Computed values

Calculations on the (041) surface of PrGeBi [Cmcm] with r2SCAN+rVV10 yield a surface energy of 0.9 J/m².